Simulation summary

formula; space group; case; method; remark; lowest eigenvalue of the saddle-point elastic dipole tensor relative to the orientation-averaged ground state (positive for lattice expansion) [eV]; second-largest eigenvalue of the migration dipole tensor P_sad − ⟨P_gs⟩, ground state averaged over its orientations, positive sign for dilation [eV]; largest principal value of the saddle-point elastic dipole tensor relative to the orientationally averaged ground-state dipole tensor (positive for lattice expansion) [eV]
cubic BAs; F-43m; La migration by the vacancy mechanism, path: the lowest for long-range travel, on B's site, paired with a vacancy of B, charge -3; r2SCAN; not checked against measurements; -4.4; -2.2; 3.2